| Compound | Case | Theory | Remark | Result |
|---|---|---|---|---|
| unsupported (011) nanosheet comprising 8 cationic layers of orthorhombic Pca21-HfO<sub>2</sub> | bulk polarization along c, pristine surfaces, named by the polarization of the unrelaxed slab | r²SCAN+rVV10 | not checked against measurements; the film left that phase as it relaxed, and what it became depends on the search | average nearest-neighbour bond length in cation plane 1 starting from the polarisation's positive face 2.104 Å; average nearest-neighbour bond length in cation plane 2 starting from the polarisation's positive face 2.128 Å; average nearest-neighbour bond length in cation plane 3 starting from the polarisation's positive face 2.109 Å; average nearest-neighbour bond length in cation plane 4 starting from the polarisation's positive face 2.116 Å; average nearest-neighbour bond length in cation plane 5 starting from the polarisation's positive face 2.116 Å; average nearest-neighbour bond length in cation plane 6 starting from the polarisation's positive face 2.109 Å |
| substrate-free ZrO<sub>2</sub> film 6 cation layers thick, cut parallel to the (110) plane of the tetragonal P42/nmc crystal | top and bottom surfaces each with 2 additional O bonded as peroxide per 26 Å² in-plane cell, indices in the 3.6 × 3.6 × 5.2 Å basis | r²SCAN+rVV10 | not checked against measurements | average bond length d<sub>avg</sub> in cation layer 1 from the surface (mean of both sides of the slab) 2.242 Å; average bond length d<sub>avg</sub> in cation layer 2 from the surface (mean of both sides of the slab) 2.152 Å; average bond length d<sub>avg</sub> in cation layer 3 from the surface (mean of both sides of the slab) 2.159 Å |
| unsupported (011) nanosheet comprising 8 cationic layers of orthorhombic Pca21-Hf<sub>0.5</sub>Zr<sub>0.5</sub>O<sub>2</sub> | polar axis c, Hf and Zr in alternate planes, with 2 × (F⁻ added on the positive face and O replaced by F on the negative face) per 37 Å² cell, faces named by its polarization as cut | r²SCAN+rVV10 | not checked against measurements; the film left that phase as it relaxed, and what it became depends on the search | average nearest-neighbour bond length in cation plane 1 starting from the polarisation's positive face 2.076 Å; average nearest-neighbour bond length in cation plane 2 starting from the polarisation's positive face 2.133 Å; average nearest-neighbour bond length in cation plane 3 starting from the polarisation's positive face 2.131 Å; average nearest-neighbour bond length in cation plane 4 starting from the polarisation's positive face 2.146 Å; average nearest-neighbour bond length in cation plane 5 starting from the polarisation's positive face 2.146 Å; average nearest-neighbour bond length in cation plane 6 starting from the polarisation's positive face 2.131 Å |